Calculated properties

[r2SCAN+rVV10] Sb3 Sn4 (R-3m): nearest-neighbour Sn–Sb distance = 2.96 Å
[r2SCAN] Na2Ga2SiS6 (Fdd2): sodium electric field gradient (V_zz) = 0.90 ×10²¹ V/m², EFG asymmetry parameter η at the Na site = 0.75, modulus of the sodium nuclear quadrupole coupling e²Qq/h = 2.26 MHz, frequency of the uppermost Na NQR line = 1.23 MHz, gallium electric field gradient (V_zz) = -3.54 ×10²¹ V/m², EFG asymmetry parameter η at the Ga site = 0.76